Computed values

monoclinic ordered Ga0.125Al0.875N (Cm), Au(Al) center, ordered alloy, Wyckoff position 2a, coordinated by 4 N at an average distance of 1.90 Å
functional: DD-RSH-CAM
nearest-neighbour Au–N distance, charge state -1: 2.16 Å
off-centre displacement of the Au atom at charge -1: 0.03 Å
nearest-neighbour Au–N distance, charge state -2: 2.23 Å
off-centre displacement of the Au atom at charge -2: 0.19 Å